When V_O in a-Ga-Sn-O (Ga:Sn = 1:1) is calculated with DD-PBE0 (remark: a learned potential made the glass; not checked against measurements; some of its traps are shallow in r2SCAN, and may ionise in a larger cell; at some sites another trap is over 1 eV lower), the standard deviation over sites of the transition level (+2/0) is 0.58 eV, the standard deviation over sites of the transition level (+2/0, after any downhill hop at each charge) is 0.59 eV and the standard deviation over sites of the transition level (+2/0, with both charges kept at one site) is 0.48 eV.